Simulation summary

Crystal	Symmetry	Functional	Computed least direct gap [eV]
Be1 S4 Zn3	I$\bar{4}$2m	HSE06	4.01